Rb3K2AuBi2 (space group R-3m, no. 166), point defect Rb_Au^×, 32-site supercell, all Δμ = 0 relative to the elemental phases by HSE06 hybrid DFT -> ΔEf 1.83 eV
Na2FeBr4 (space group Cmmm, no. 65), point defect Te_Br (4-fold site), 1/16 substitution by PBEsol+U -> total spin moment ms of the cell 17 μB, largest local magnetic moment (spin contribution) 3.771 μB
BaHf4S8 (space group R-3m), O substituting for S (site 2 of 2), 1 in 16 by r2SCAN meta-GGA -> a-axis lattice constant 7.152 Å, lattice parameter c 22.38 Å, mean distance between the dopant and its 3 nearest neighbours 2.176 Å, relative variation of the volume per atom -4.382 %
Ni7Sn (space group Fm-3m, no. 225), point defect Mn_Ni (next to 12 Ni), 1/28 substitution by DFT (PBEsol) (remark: doubtful) -> total spin moment ms of the cell 10.94 μB
KAg3CdC6N6 (space group P312, no. 149) by DFT (PBEsol) (remark: doubtful: it relaxed to a cell whose proportions differ from the given one's by over 8%) -> calculated widest DOS gap near the Fermi level EF 2.203 eV, calculated electronic gap between occupied and empty levels 2.203 eV
La2Ag3GaAl4 (space group P-4m2, no. 115), point defect Al_La^×, 30-site supercell by DFT (PBEsol) -> density of states N(E) averaged over approximately EF ± 0.4 eV 0.458 states/eV per atom
TiNbAl2 (space group P4/mmm), neutral Al vacancy, 32-atom cell by r2SCAN meta-GGA -> density of states N(E) averaged over approximately EF ± 0.4 eV 0.602 states/eV per atom
Pd2B (space group Pnnm, no. 58), (010) facet, 7.6 Å thick film by SG4 -> WF 4.46 eV
Sr2Ag2In (space group C2/c, no. 15) by r2SCAN meta-GGA -> a-axis lattice constant 10.67 Å, unit cell dimension b 6.161 Å, lattice parameter c 8.870 Å, mass density 5.932 g/cm^3, mean NN distance 3.040 Å, angle β between the conventional lattice vectors a and c 103.8 degrees
La4Ag3Sn (space group I4/mmm, no. 139), (100) facet, 8.1 Å thick film by r²SCAN+SOC -> WF 3.10 eV
ordered Hf0.5Zr0.25Ti0.25Se2 (space group P3m1, no. 156), point defect V_Se^× (site 1 of 8), 36-site supercell by rVV10 -> density of states N(E) averaged over approximately EF ± 0.4 eV 0.412 states/eV per atom
CaTiF6 (space group C2/m), (010) surface, 11.6 Å film by DFT-LDA -> conduction band minimum below the vacuum level 5.05 eV